DFT results

Formula & System & Method & Remark & Result \\
\hline
free-standing (001) slab of polar orthorhombic (Pca21) Hf$_{0.5}$Zr$_{0.5}$O$_{2}$ with 6 cation layers & polar axis c, Hf and Zr in alternate planes, at +1.5% biaxial strain, bare, faces named by its polarization as cut & r2SCAN on r2SCAN+rVV10 geometries & not checked against measurements & bulk energy difference ΔE (equally strained parent crystal minus unstrained monoclinic P21/c) 70.0 meV per cation \\
a free-standing (100) film of 6 cation layers cut from polar orthorhombic (Pca21) ZrO2 & polar axis c, at +3% biaxial strain, bare & r2SCAN on r2SCAN+rVV10 geometries & not checked against measurements & bulk energy difference ΔE (equally strained parent crystal minus unstrained monoclinic P21/c) 120.0 meV per cation \\
free-standing (111) slab of polar orthorhombic (Pca21) HfO$_{2}$ with 5 cation layers & polar axis c, at +3% biaxial strain, bare & r2SCAN+rVV10 & not checked against measurements & bulk energy difference ΔE (equally strained parent crystal minus unstrained monoclinic P21/c) 112.7 meV per cation; E$_{vac}$(P+ face) − E$_{vac}$(P− face) -0.81 eV \\